When Ga2AlB2As5 in R3m (R3m configuration, 30% heteroatomic pairs) is calculated with DFT-r2SCAN, the volume is 19 Å³ per atom.